First-principles data

transition-state theory on r²SCAN+rVV10 gives the reaction O-AlH2(NMe3)* + NH3 → O-AlH(NH2)(NMe3)* + H2 (co-reactant's ligand exchange; following O-H* + AlH3(NMe3) → O-AlH2(NMe3)* + H2; the grafted Al is bonded to one O of the surface) on α-cristobalite SiO2(101) with 4.9 single silanols per nm² (1.63 nm² cell) (remark: this method missed its lab check on barriers; a barrierless path may exist) a log10 of the rate of crossing the barrier in s⁻¹ (from the gas at 1 Torr, per free site, 100 °C) of 4.7, a log10 of the rate of crossing the barrier in s⁻¹ (from the gas at 1 Torr, per free site, 200 °C) of 4.0, a log10 of the rate of crossing the barrier in s⁻¹ (from the gas at 1 Torr, per free site, 300 °C) of 3.5, a log10 of the rate of crossing the barrier in s⁻¹ (from the gas at 1 Torr, per free site, 400 °C) of 3.2, a log10 of the rate constant of crossing the barrier in s⁻¹ (from the adsorbed state, 100 °C) of 6.4 and a log10 of the rate constant of crossing the barrier in s⁻¹ (from the adsorbed state, 200 °C) of 7.6.
DFT (PBEsol) predicts that a single Pd atom adsorbed on Ru(10-10) (remark: the same calculation in r2SCAN+rVV10 missed its lab check on metal adatoms) has an adsorption energy from the free atom (negative if bound) of -4.705 eV.
RPBE on r²SCAN+rVV10 geometries predicts that a short-circuited Pt(111)/wurtzite Al0.67Sc0.33N(0001)/Pt(111) capacitor (8 cation planes thick, ordered alloy with zigzag chains of the rarer cation, fcc Pt strained to fit the film, abrupt single-domain model, polarized from bottom to top, with one N moved from the film's outermost layer into the electrode at the bottom interface, one per 55 Å², neutral cell) (remark: not checked against measurements; an electrode reconstructed) has an energy to move that N into the electrode of 2.05 eV.
DFT (PBEsol) predicts that diffusion of the pair of substitutional Si and a vacancy on Ni sites along the Σ5 (310)[001] symmetric tilt grain boundary in CsCl-type NiAl (remark: not checked against measurements; a lower path may exist) has a migration barrier (along [001]) of 0.84 eV.
r²SCAN+rVV10//rev-vdW-DF2 gives breakdown of SiCl2(CH3)2 already adsorbed on nickel (111) into SiCl2CH3* and CH3* (remark: the same calculation in rev-vdW-DF2 missed its lab check; only an estimate, as no saddle converged; further bonds break past the saddle) an activation barrier from the adsorbed reactant of 0.22 eV and an energy of the transition state relative to the gas-phase reactant of -0.44 eV.
optB86b-vdW on r²SCAN geometries gives the Na_Nb defect in niobium disilicide (NbSi2) (P6_222) (remark: not checked against measurements) a solution energy (against bulk Na and bulk Nb) of 3.91 eV.
r2SCAN meta-GGA gives an isolated 1.83 nm thick (112) slab of titanium trialuminide (Al3Ti) (I4/mmm) (Al3Ti-type (D0₂₂), 8 atomic layers, at 300 K, current direction [1-10]) (remark: not checked against measurements; magnetic here, unlike the bulk, perhaps spuriously; functionals differ widely on its moments) a ballistic conductance per width (Fermi level shifted by -0.2 eV) of 7.61 G₀/nm, a ballistic conductance per width (Fermi level shifted by -0.1 eV) of 7.89 G₀/nm, a ballistic conductance per width (Fermi level shifted by +0.1 eV) of 6.75 G₀/nm and a ballistic conductance per width (Fermi level shifted by +0.2 eV) of 6.32 G₀/nm.
r²SCAN with semicore states gives a Zn atom (bonded to 4 O at 1.91 to 2.18 Å) in amorphous Ga-Zn-O with Ga:Zn = 2:1 (pristine, quenched model 6) (remark: such values missed their lab check; a learned potential made the glass) a quadrupole coupling C_Q of ⁶⁷Zn of 53.5 MHz.
r²SCAN+rVV10 predicts that the reaction Al(CH3)2* → AlCH3* + CH3(g) (desorption of a radical) at a surface P atom on otherwise clean GaP(110) (1.25 nm² cell) has a length of the Al-C bond before it breaks of 1.95 Å.
r²SCAN-D4/SMD//B3LYP-D4 predicts that the aqueous cleavage of the Si-Si bond of SiH2(NH2)-SiH3 (a cluster model of silicon-rich nitride) by water (+3 explicit H2O, pure H2O, associative) (remark: this method missed its lab check; in ωB97M-V/SMD it lies below a neighboring minimum, so is no barrier from that side) has a Gibbs energy of the third transition state relative to the separated reactants (H transfer, 25 °C) of 37.3 kJ/mol.
ωB97M-V/SMD//B3LYP-D4 predicts that Ge–Si oxidation by H2O2(aq) in SiGe modeled as the GeH2(SiH3)-SiH3 cluster (4 additional explicit water molecules, 1 M etchant, single-step oxidation, alternative to the lowest pathway found) (remark: this method missed its lab check; ωB97M-V's barriers for Ge and SiGe are far above those from measured etch rates) has a Gibbs energy barrier at 25 °C (largest rise from the reactants or any minimum reached first) of 137.9 kJ/mol.
HSE06-D3(BJ)//r²SCAN+rVV10 gives the ligand transfer F* + Hhfac → hfac* + HF, which hands hfac to a top Al atom (originally bonded to 2 O and 2 F) on fluorinated α-Al2O3(0001), with 10.2 F per nm² (1.37 nm² cell) (remark: not checked against measurements; the starting site has a lower form) an energy of the most strongly bound state found (relative to the separated reactants) of -1.28 eV and a reaction energy (from the most strongly bound state found to the separated products) of 0.66 eV.
HSE06 hybrid DFT gives the (P_Si + P_Si) complex in hafnium orthosilicate (HfSiO4) (I4_1/amd) (charge -1, spin 1/2, about C1 symmetry, nucleus: P with 4 O at 1.68 to 1.74 Å and 1 P at 2.23 Å, part of the defect and with the most spin) (remark: this charge is never the stable one; the isotropic part lacks core polarization) a principal ³¹P hyperfine value (smallest in size) of 2687 MHz, a principal ³¹P hyperfine value (middle in size) of 2692 MHz and a principal ³¹P hyperfine value (largest in size) of 3070 MHz.
rev-vdW-DF2//r²SCAN+rVV10 predicts that the reaction Ti(dmae)2* + Hdmae(g) → Ti(dmae)3* + H* (on O) (dmae = 2-dimethylaminoethoxide) at a top Ti atom (originally bonded to 5 O) on pristine anatase TiO2(101) (1.55 nm² slab cell) (remark: not checked against measurements; a state may be metastable; crowded by its periodic images) has a reaction energy of the ligand's uptake of -0.32 eV.
r²SCAN+rVV10 gives the ligand transfer F* + SiF3Cl → Cl* + SiF4, which hands Cl to a top Zn atom (originally bonded to 4 F and 1 O) on fluorinated wurtzite ZnO (10-10) surface with an F coverage of 11.9 nm⁻² (1.34 nm² slab cell) (remark: this method missed its lab check on barriers; a higher saddle may lie on the way; other bonds change too; the saddle covers only a later part of the step; the saddle may be that of another motion; the surface is metastable, as it has a lower form) an activation barrier (from an intermediate) of 0.67 eV and a transition-state energy (relative to the separated reactants) of -0.53 eV.
rev-vdW-DF2 gives In_3 on bare Ge(100)-p(2×2) with tilted (buckled) dimers (most stable structure located, not reacted with the substrate) (remark: the same calculation in r2SCAN+rVV10 missed its lab check; may include a change of the surface itself) a binding energy per atom against isolated adatoms (positive if bound) of 0.07 eV, an energy to detach one atom as an isolated adatom of 0.01 eV and a binding energy per atom against free atoms (positive if bound) of 2.51 eV.